Within DFT-HSE06, V4GaIn3O16 [#5] is found to have an average bond length from In to its 6 closest atoms of 2.166 angstrom and an average bond length from Ga to its 6 closest atoms of 2.067 angstrom.